r2SCAN + SOC gives Rb2BiPaO6 (space group Fm-3m) a spin-orbit split-off energy of 0.018 eV, a valence-band spin splitting Δ_v of 0.00 meV, a k-linear spin-splitting coefficient of the valence band of 0.00 eV Å, a conduction-band spin splitting Δ_c of 0.00 meV and a linear spin-splitting coefficient of the conduction band of 0.00 eV Å.

r2SCAN + SOC gives cubic potassium hexachlorostannate a spin-orbit split-off energy of 0.069 eV, a valence-band spin splitting Δ_v of 0.00 meV, a k-linear spin-splitting coefficient of the valence band of 0.00 eV Å, a conduction-band spin splitting Δ_c of 0.00 meV and a linear spin-splitting coefficient of the conduction band of 0.00 eV Å.

r2SCAN + SOC predicts that MgIn2Te4 (space group I-4) has a spin-orbit split-off energy of 0.78 eV, a valence-band spin splitting Δ_v of 0.00 meV, a k-linear spin-splitting coefficient of the valence band of 0.19 eV Å, a conduction-band spin splitting Δ_c of 0.00 meV and a linear spin-splitting coefficient of the conduction band of 0.18 eV Å.

r2SCAN + SOC gives ZrSr2O2S2 (space group I4/mmm, No. 139) a spin-orbit split-off energy of 0.10 eV, a valence-band spin splitting Δ_v of 0.00 meV, a k-linear spin-splitting coefficient of the valence band of 0.00 eV Å, a conduction-band split-off energy of 0.073 eV and a conduction-band spin splitting Δ_c of 0.00 meV.

r2SCAN + SOC predicts that La2NI2F (space group Ibam, No. 72) has a spin-orbit split-off energy of 0.33 eV, a valence-band spin splitting Δ_v of 0.00 meV, a k-linear spin-splitting coefficient of the valence band of 0.00 eV Å, a conduction-band spin splitting Δ_c of 0.00 meV and a linear spin-splitting coefficient of the conduction band of 0.00 eV Å.

r2SCAN + SOC predicts that Ag3YSe3 (space group R-3, No. 148) has a spin-orbit split-off energy of 0.25 eV, a valence-band spin splitting Δ_v of 0.00 meV, a k-linear spin-splitting coefficient of the valence band of 0.00 eV Å, a conduction-band spin splitting Δ_c of 0.00 meV and a linear spin-splitting coefficient of the conduction band of 0.00 eV Å.

r2SCAN + SOC predicts that NiRaH6 (space group R-3m, No. 166) has a spin-orbit split-off energy of 0.15 eV, a valence-band spin splitting Δ_v of 0.00 meV, a k-linear spin-splitting coefficient of the valence band of 0.00 eV Å, a conduction-band spin splitting Δ_c of 0.00 meV and a linear spin-splitting coefficient of the conduction band of 0.00 eV Å.

r2SCAN + SOC gives trichlorosulfonium hexachloroantimonate (space group R-3m, No. 166) a spin-orbit split-off energy of 0.073 eV, a valence-band spin splitting Δ_v of 0.00 meV, a k-linear spin-splitting coefficient of the valence band of 0.00 eV Å, a conduction-band spin splitting Δ_c of 0.00 meV and a linear spin-splitting coefficient of the conduction band of 0.00 eV Å.

r2SCAN + SOC predicts that ordered Ba0.75Ca0.25S (space group Cmmm, No. 65) has a spin-orbit split-off energy of 0.15 eV, a valence-band spin splitting Δ_v of 0.00 meV, a k-linear spin-splitting coefficient of the valence band of 0.00 eV Å, a conduction-band spin splitting Δ_c of 0.00 meV and a linear spin-splitting coefficient of the conduction band of 0.00 eV Å.

r2SCAN + SOC gives luzonite-type In0.25Ga0.75N a spin-orbit split-off energy of 0.023 eV, a valence-band spin splitting Δ_v of 0.00 meV and a conduction-band spin splitting Δ_c of 0.00 meV.

r2SCAN + SOC predicts that half-Heusler IrTiAs has a spin-orbit split-off energy of 0.56 eV, a valence-band spin splitting Δ_v of 0.00 meV and a conduction-band spin splitting Δ_c of 0.00 meV.

r2SCAN + SOC predicts that LiCd2InS4 (space group I-42m) has a spin-orbit split-off energy of 0.061 eV, a valence-band spin splitting Δ_v of 0.00 meV and a conduction-band spin splitting Δ_c of 0.00 meV.

r2SCAN + SOC predicts that AgBaTeCl (space group P4/nmm, No. 129) has a spin-orbit split-off energy of 0.59 eV, a valence-band spin splitting Δ_v of 0.00 meV, a k-linear spin-splitting coefficient of the valence band of 0.00 eV Å, a conduction-band spin splitting Δ_c of 0.00 meV and a linear spin-splitting coefficient of the conduction band of 0.00 eV Å.

r2SCAN + SOC gives LaSrAsSe (space group R3m, No. 160) a spin-orbit split-off energy of 0.28 eV, a valence-band spin splitting Δ_v of 0.00 meV, a conduction-band spin splitting Δ_c of 0.00 meV and a linear spin-splitting coefficient of the conduction band of 0.15 eV Å.

r2SCAN + SOC gives RbSrIrCl6 (space group P312) a spin-orbit split-off energy of 0.60 eV, a valence-band spin splitting Δ_v of 5 meV and a conduction-band spin splitting Δ_c of 4 meV.

r2SCAN + SOC gives CdSr2AsP (space group Cmc2_1, No. 36) a spin-orbit split-off energy of 0.13 eV, a valence-band spin splitting Δ_v of 0.00 meV, a k-linear spin-splitting coefficient of the valence band of 0.09 eV Å and a conduction-band spin splitting Δ_c of 0.00 meV.

r2SCAN + SOC predicts that Hg2Rb2Te2S (space group C2/m, No. 12) has a spin-orbit split-off energy of 0.45 eV, a valence-band spin splitting Δ_v of 0.00 meV, a k-linear spin-splitting coefficient of the valence band of 0.00 eV Å, a conduction-band spin splitting Δ_c of 0.00 meV and a linear spin-splitting coefficient of the conduction band of 0.00 eV Å.

r2SCAN + SOC gives LaCsTe2 (space group R-3m, No. 166) a spin-orbit split-off energy of 0.79 eV, a valence-band spin splitting Δ_v of 0.00 meV, a k-linear spin-splitting coefficient of the valence band of 0.00 eV Å, a conduction-band spin splitting Δ_c of 0.00 meV and a linear spin-splitting coefficient of the conduction band of 0.00 eV Å.

r2SCAN + SOC predicts that VAg3Se4 (space group P-43m, No. 215) has a spin-orbit split-off energy of 0.063 eV, a valence-band spin splitting Δ_v of 0.00 meV and a conduction-band spin splitting Δ_c of 0.00 meV.

r2SCAN + SOC gives Rb2NaIrO6 (space group Fm-3m) a spin-orbit split-off energy of 0.019 eV, a valence-band spin splitting Δ_v of 0.00 meV, a k-linear spin-splitting coefficient of the valence band of 0.00 eV Å, a conduction-band spin splitting Δ_c of 0.00 meV and a linear spin-splitting coefficient of the conduction band of 0.00 eV Å.

r2SCAN + SOC predicts that MgCa2Se3 (space group Immm, No. 71) has a spin-orbit split-off energy of 0.40 eV, a valence-band spin splitting Δ_v of 0.00 meV, a k-linear spin-splitting coefficient of the valence band of 0.00 eV Å, a conduction-band spin splitting Δ_c of 0.00 meV and a linear spin-splitting coefficient of the conduction band of 0.00 eV Å.

r2SCAN + SOC predicts that Ca5BaTe6 (space group C2/m, No. 12) has a spin-orbit split-off energy of 0.86 eV, a valence-band spin splitting Δ_v of 0.00 meV, a k-linear spin-splitting coefficient of the valence band of 0.00 eV Å, a conduction-band spin splitting Δ_c of 0.00 meV and a linear spin-splitting coefficient of the conduction band of 0.00 eV Å.

r2SCAN + SOC predicts that SnHfBa2O6 (space group Fm-3m, No. 225) has a spin-orbit split-off energy of 0.018 eV, a valence-band spin splitting Δ_v of 0.00 meV, a k-linear spin-splitting coefficient of the valence band of 0.00 eV Å, a conduction-band spin splitting Δ_c of 0.00 meV and a linear spin-splitting coefficient of the conduction band of 0.00 eV Å.

r2SCAN + SOC predicts that CuGaI2Br2 (space group C2) has a spin-orbit split-off energy of 0.20 eV, a valence-band spin splitting Δ_v of 0.00 meV, a k-linear spin-splitting coefficient of the valence band of 0.08 eV Å, a conduction-band spin splitting Δ_c of 2 meV and a linear spin-splitting coefficient of the conduction band of 0.09 eV Å.